Calculated properties

HSE06-D3(BJ)//r2SCAN+rVV10 predicts that the reaction O-H* + O-AlMe2* → (O)2AlMe* + CH4 (later ligand exchange; following O-H* + AlMe3 → O-AlMe2* + CH4; the grafted Al is bonded to one O and one OH of the surface) on OH-terminated amorphous SiO2 (4.1 OH/nm²) (in-plane supercell area 1.45 nm²) (remark: r2SCAN+rVV10 missed its lab check on barriers; a higher saddle may lie on the way; one patch of a glass that a learned potential made) has an Ea of 0.61 eV and a barrier for the back reaction of the adsorbed products of 1.58 eV. r2SCAN-D4//PBE0-D3(BJ) gives the gas-phase reaction Sc(OiPr)3 + H2O → Sc(OH)(OiPr)2 + iPrOH (remark: not checked against measurements; the saddle lies below the separated products; the reactants first form a complex; the barrier from the reactants' complex may be much higher) an enthalpy of activation at 298 K (one step, relative to separated reactants) of -81.2 kJ mol⁻¹. r2SCAN+rVV10 gives HfCl4 adsorbed on a full inhibitor layer of trimethoxy(propyl)silane (bound by Si(nPr)(OMe)3 + H* → SiC5H13O2* + CH4O; 1.8 per nm²) on TiN(111) terminated by a full O overlayer where the next N plane would sit, with one H per three O (in-plane cell area 1.62 nm²) (remark: not checked against measurements) an E_ads of the molecule (negative = bound) of -0.62 eV. optB88-vdW//rev-vdW-DF2 predicts that the reaction CH3N(CH2)CH2* → CH3NCH2* + CH2* on Al/Sc-terminated Al3Sc(111) (remark: not checked against measurements) has a ΔEr (each adsorbed species calculated separately) of -0.93 eV. DFT-HSE06 predicts that a pair made of substitutional Ga and substitutional Al in Si-I (minimum-energy configuration at every charge state) has a change in charged-state formation energy at EF = VBM, q = -1, hydrostatic ΔV/V = -1.5% of 83 meV, a change in charged-state formation energy at EF = VBM, q = -1, hydrostatic ΔV/V = +1.5% of -84 meV, a strain-induced change in formation energy of the defect in charge state -1 with the Fermi level at the valence band maximum, most favourable orientation, (001) biaxial strain of -2% of 12 meV, a strain-induced change in formation energy of the defect in charge state -1 with the Fermi level at the valence band maximum, most favourable orientation, (001) biaxial strain of +2% of -334 meV, a ΔE_form (-1% strain, uniaxial stress ∥ [110], q = -1, EF at VBM, most stable orientation) of -73 meV and a ΔE_form (+1% strain, uniaxial stress ∥ [110], q = -1, EF at VBM, most stable orientation) of -98 meV. rev-vdW-DF2 predicts that the reaction Ru(CH3)Cp(CO)2* + H* → Ru(CH3)(CO)2* + CpH* on Ru(0001) (remark: this method missed its lab check; only an estimate, as no saddle converged) has a barrier height from the separately adsorbed reactants of 1.00 eV. a collision-limit estimate on CCSD(T)//PBE0-D3(BJ) predicts that the gas-phase reaction NbF2 → NbF + F (remark: not checked against measurements) has an upper-limit estimate of log10(k∞ / s⁻¹) at T = 200 °C of -55.5, an upper-limit estimate of log10(k∞ / s⁻¹) at T = 300 °C of -43.0 and an upper-limit estimate of log10(k∞ / s⁻¹) at T = 400 °C of -34.1. r2SCAN on r2SCAN+rVV10 geometries predicts that the adsorbed product of the step O-AlMe2* + O3 → O-AlMe(OOOMe)* (earlier: AlMe3 monomer binds at O-H and loses Me as CH4) on hydroxylated α-Al2O3(0001) slab carrying 15.3 bridging OH groups per square nanometer of surface (adsorbate coverage of 0.73 per nm²) (remark: the product may have lower forms) has an E_vac(with adsorbate) − E_vac(without adsorbate) of 0.88 eV. r2SCAN on a learned potential's geometries predicts that one additional H atom incorporated in an amorphous MoN matrix (averaged over structural models) (remark: a learned potential made the glass; too high, as those sites weren't relaxed in DFT) has a median energy of its other sites above the most stable of 1.35 eV. B2GP-PLYP-D3(BJ)//ωB97X-D3(BJ) predicts that the gas-phase dissociative ionization e⁻ + Nb(NtBu)Cl → NbCl + NtBu⁺ (rearranged) + 2 e⁻ (remark: not checked against measurements) has a 0 K thermochemical limit for the reaction of 11.83 eV. PBEsol on r2SCAN geometries gives the inversion domain boundary described by Holt's model, with (10-10) boundary plane, in InP [P63mc] (laterally displaced from the ideal structure) (remark: not checked against measurements) a fault energy per unit area of 387 mJ/m². DFT-HSE06 predicts that a stack of amorphous Al2O3 between Pt(111) electrodes (remark: one small model of the interface; run without spin) has a number of electrons gained by the electrode per unit interface area from Bader analysis of 0.95 per nm².